r²SCAN predicts that PaIr2Ga (Pnma) has a D$_{calc}$ of 15.78 g/cc, a decomposition energy (negative if stable) of 114 meV/atom, a cohesive energy E$_c$ of 6.60 eV atom⁻¹ and a DOS at the Fermi level of 0.60 per eV per atom.
r²SCAN predicts that Cs2Fe3As4 (Ibam) has an E$_f$ of -0.31 eV atom⁻¹.